r2SCAN predicts that Pb substituting for Ga (next to 3 As and 1 P) in Ga8PAs7 (I-42m) (1 in 16) (remark: doubtful) has a substitution energy of 2.00 eV.
PBEsol predicts that a (100)-oriented InB₄Sb₅ surface (Imm2, No. 44) (film thickness 3.7 Å) has an electron affinity of 4.05 eV.
r2SCAN gives zirconium replacing titanium (Zr(Ti)) in HfGa2-type TiAl₂ (1 of 8 replaced) a substitution energy of -0.08 eV.
HSE06 predicts that a slab model of the (001) surface of Ba₃Au₂Ge₄ (thickness t ≈ 9 Å (ordered-cell indices), Ca substitution at the outermost Ba sites) has a calculated band gap of 0.00 eV.
HSEsol predicts that a (100)-oriented ordered Hg₀.₅Zn₀.₅Te surface (Pna2₁, No. 33) (film thickness 7.7 Å) has an ionization energy of 5.61 eV.
HSE06 gives a (112̄0)-oriented Y₂LuScO₆ surface (P6̄m2, No. 187) (film thickness 3.6 Å) a mean distance to the nearest neighbour of 2.057 Å, a distance between the film's outermost nuclei of 2.240 Å and a shortest distance between two atoms of 1.917 Å.
HSE06 predicts that calcium replacing lutetium (Ca(Lu)) in pyrochlore lutetium stannate (1 of 8 replaced) (remark: doubtful: it includes the strain energy of another functional's geometry) has a substitution energy of 4.57 eV.
HSE06 gives gold replacing vanadium (Au(V)) in lutetium orthovanadate (C2/c, No. 15) (1 of 4 replaced) a calculated widest gap near the Fermi level of 2.644 eV and a calculated gap between filled and empty levels of 2.644 eV. In the lab, undoped LuVO4 (I41/amd) shows a band gap of 3.8 eV (single crystal).